Calculations on the product complex of the gas-phase ligand exchange CrO2Cl2 + AlH3 → CrH(O)2Cl + AlH2Cl (singlet) with ωB97X-D3(BJ) yield a Cl-Al Mayer bond order (extra bond between the reactants) of 0.77 and a Hirshfeld fragment charge (first reactant) of -0.24 e.